When neutral Ru_Pt (next to 8 Al and 2 Cu) in RuPt₂CuAl₈ [P422] (cell size N_atoms = 24) is calculated with r2SCAN-L, the DOS near EF (about ±0.4 eV) is 0.424 states/eV per atom. We ran rVV10 on Zn_Sb (3-fold site) in Sb₂AsS₂ [C2/m] (substitution level 1/12) and found that its DOS near EF (about ±0.4 eV) is 0.242 states/eV per atom. When a neutral Mg vacancy (next to 2 In and 10 Mg) in Mg8In [I4/mmm] (27-atom cell) is calculated with r2SCAN+D3(BJ), the DOS near EF (about ±0.4 eV) is 0.396 states/eV per atom. We ran r2SCAN on Cu_Mn in Mn₂Co₄AlGe [R3̄m] (substitution level 1/8) and found that its DOS near EF (about ±0.4 eV) is 0.499 states/eV per atom, its spin polarization P close to the Fermi level is 21.99 %, its total magnetization of the cell is 36.09 μ_B and its highest spin moment of any atom is 3.173 μ_B. When Zr_Sc in ScPtGa [Pnma] (substitution level 1/8) is calculated with HSE06, the DOS near EF (about ±0.4 eV) is 0.347 states/eV per atom. We ran r2SCAN on TiMo3S2Se6 [P3m1] and found that its DOS near EF (about ±0.4 eV) is 0.124 states/eV per atom. We ran PBEsol on Rh_Ir in Ir₄Cu₃O₁₂ [Im3̄] (substitution level 1/8) and found that its DOS near EF (about ±0.4 eV) is 0.742 states/eV per atom and its highest spin moment of any atom is 0.108 μ_B. When Ge_Ga in FeCo₅Ga₂ [I4/mmm] (substitution level 1/8) is calculated with PBEsol, the DOS near EF (about ±0.4 eV) is 0.877 states/eV per atom, the spin polarization P close to the Fermi level is -52.93 %, the total magnetization of the cell is 36.03 μ_B and the highest spin moment of any atom is 2.743 μ_B. When B_C in CaC₆ [P6₃/mmc] (2.08% B-doped) is calculated with MGGAC, the DOS near EF (about ±0.4 eV) is 0.183 states/eV per atom. We ran PBEsol on Co_Cu in Nb₄Cu₃ [Cmmm] (substitution level 1/12) and found that its DOS near EF (about ±0.4 eV) is 0.909 states/eV per atom. We ran vdW-DF-cx on Br_Cu in rhombohedral LaCuO₃ (substitution level 1/8) and found that its DOS near EF (about ±0.4 eV) is 0.215 states/eV per atom. We ran PBEsol on neutral Nb_Ti (site 1 of 3) in Ti₃Ta₂NbRu₆ [P4mm] (cell size N_atoms = 24) and found that its DOS near EF (about ±0.4 eV) is 1.081 states/eV per atom. When neutral Hᵢ in Y₈Sn₅Bi [I4̄] (cell size N_atoms = 28) is calculated with vdW-DF3-opt2, the DOS near EF (about ±0.4 eV) is 0.599 states/eV per atom. When In_Ge in BaNiGe [Pnma] (substitution level 1/8) is calculated with vdW-DF2, the DOS near EF (about ±0.4 eV) is 0.643 states/eV per atom. We ran r2SCAN on Y6P2Sb3As [Cm] and found that its DOS near EF (about ±0.4 eV) is 0.139 states/eV per atom and its ΔH_mix relative to Y₃PSb₂ (P3̄m1) and Y₃PAs₂ (P3̄m1) is 11.06 meV/atom. When Zr_Sr in Sr₂CaInN [P4/mmm] (substitution level 1/16) is calculated with r2SCAN, the DOS near EF (about ±0.4 eV) is 0.692 states/eV per atom.